In₄Fe₅Mn in P4/mmm, tetragonal | HSE12 | density of states within about 0.2 eV of the Fermi level 0.287 states/eV per atom | spin polarisation near the Fermi level -34.41 % | largest spin moment on one atom 3.756 μB
Zr₂Si₃Ge in Amm2, orthorhombic | PET-OMAD-S (machine-learned potential) | volume 16.7 Å³ per atom
NiV in I4₁/amd, tetragonal | PBEsol | magnetic moment 0.52 μB per atom
PtLaSbO₆ in P3̄1c, trigonal | SevenNet-0 (machine-learned potential) | volume 14.3 Å³ per atom
Pt2CoAl3 in P4/mmm | r²SCAN | density 11.01 g/cm³ | mean distance to the nearest neighbour 2.566 Å | lattice constant a 2.833 Å | lattice constant c 9.958 Å | mean distance from the Pt site to its 14 nearest neighbours 2.821 Å
Hf₃Y₄ in I4/mmm, tetragonal, +1% biaxial strain in the (001) plane | r²SCAN | volume 28.0 Å³ per atom
ZnLuGe in P6₃/mmc, hexagonal | optB86b-vdW | density of states within about 0.2 eV of the Fermi level 0.480 states/eV per atom
MoNbSi in Pnma, orthorhombic | HLE17 | density of states within about 0.4 eV of the Fermi level 0.732 states/eV per atom
CaCu2SiSe3Te in Cm, Cm order with 44% unlike pairs | PET-MAD-S 1.6 (machine-learned potential) (remark: doubtful) | transverse speed of sound in a polycrystal 1.631 km/s | elastic Debye temperature 189.2 K
AgCuSiSSe₂ in P2₁, monoclinic | SG4 | theoretical band gap 0.73 eV
WNb₂Si₃C₆ in P3m1, trigonal, +2% uniaxial strain along [1-100], other dimensions held | PBEsol | density of states within about 0.4 eV of the Fermi level 0.284 states/eV per atom | energy relative to the unstrained cell 5.014 meV/atom | uniaxial stress, positive in tension 6.849 GPa
Fe3N2 in I4/mmm, no spin | vdW-DF (remark: doubtful: it includes the strain energy of another functional's geometry) | energy relative to the ferromagnetic start 375.9 meV per Fe atom
AlRh₂W in P4/mmm, tetragonal | PBEsol (remark: without LO-TO splitting) | highest zone-center phonon 343 cm⁻¹
Pb₃Sb₂O₈ in C2/m, monoclinic, +3% biaxial strain in the (001) plane | r2SCAN+rVV10 | volume 16.4 Å³ per atom
MoFe₃Nb₂ in R3̄m, rhombohedral | HSE06 | density of states within about 0.2 eV of the Fermi level 0.776 states/eV per atom
MnO₂ in Pnnm, orthorhombic | PBEsol | magnetic moment 0.00 μB per atom
CoRu₇ in Fm3̄m, cubic, +1.6% biaxial strain in the (001) plane, other dimensions held | r²SCAN | density of states within about 0.2 eV of the Fermi level 1.074 states/eV per atom | energy relative to the unstrained cell 15.03 meV/atom | mean in-plane stress, positive in tension 10.90 GPa
Cu4Al in R-3m, +5.4% shear strain between [0001] and [11-20] | LAK | density of states within about 0.2 eV of the Fermi level 0.303 states/eV per atom
CaAg₂Ge in Fm3̄m, cubic | vdW-DF-C09 | volume 19.4 Å³ per atom
Au2InPd7Sn2 in Cm | r²SCAN | volume 16.7 Å³ per atom
Ir₃Re in P6₃/mmc, hexagonal | MS1 | volume 13.9 Å³ per atom
PtSnTiS₆ in P3m1, trigonal, -1.6% biaxial strain in the (0001) plane | r2SCAN+rVV10 | energy relative to the unstrained cell 6.639 meV/atom | mean in-plane stress, positive in tension -3.194 GPa
Ta₃V₂TiGe₃ in Amm2, orthorhombic, +6.75% shear strain between [001] and [100] | PBEsol | mean distance to the nearest neighbour 2.523 Å | shortest distance from Ti to its first shell of neighbours 2.450 Å | longest distance from Ti to its first shell of neighbours 3.014 Å
Al₃Ni₂RhHf₃ in P6̄2m, hexagonal | HSE06 | volume 16.0 Å³ per atom